Computed values

With DD-PBE0 on HSE06 geometries, we obtain for interstitial W in wurtzite GaN in P63mc (charge +1, spin 1/2, about Cs symmetry, nucleus: Ga with 4 N at 1.93 to 1.95 Å, 4.96 Å from the atom with the most spin, mean of 2 alike) (remark: the isotropic part lacks core polarization) an A_iso(⁶⁹Ga) of 9.31 MHz and an axial hyperfine coupling constant b of ⁶⁹Ga (with A∥ = a + 2b) of 0.80 MHz.